DFT results

SrV4O10 (space group P-1, No. 2) by r2SCAN+U → volume 12.8 Å3/atom
Mn4PtB4 (space group Immm, No. 71), element: Pt by r²SCAN → surface energy γ of the lowest-energy face in its most stable termination 2.35 J/m²